BaSr$_{3}$Ti$_{2}$O$_{8}$ [Amm2, No. 38], put: donor, on: cation, density: saturated, kelvin: 300, level: hse06-edges
functional: py-sc-fermi, on r²SCAN's energies with HSE06's band edges
remark: or more
base-10 logarithm of the donor concentration in solid solution (atoms/cm³): 20.9

Bi$_{3}$VO$_{7}$ [P-1, No. 2]
functional: py-sc-fermi, on r²SCAN's energies with HSE06's band edges
remark: or more
base-10 logarithm of the donor concentration in solid solution (atoms/cm³): 21.3